Calculated properties

| formula | case | method | calculated band gap [eV] | experiment |
|---|---|---|---|---|
| hexagonal zinc(II) selenide(10-10) surface | 13.8 Å thick layer | PBEsol | 1.60 | bulk ZnSe (wurtzite, P63mc): band gap 2.8 eV (300 K, direct) |